When an H atom (of a hydroxyl; nearest O at 0.967 and 2.47 Å; its O has Ga at 2.02 Å (which has 5 O), Ga at 2.04 Å (5 O)) at interstitial H (charge -1; as a hydroxyl; nearest metals Ga at 2.4 Å, Ga at 2.5 Å, Ga at 2.9 Å, Ga at 3.0 Å and Ga at 3.2 Å) in a-Ga-Zn-O (cation ratio Ga:Zn = 5:1) is calculated with HSE06 on r2SCAN geometries (remark: such values missed their lab check, which had only other elements; a learned potential made the glass; metals trap two of the electrons; includes a lasting rearrangement of the glass), the C_Q(²H) is 0.301 MHz and the quadrupole asymmetry parameter η is 0.02.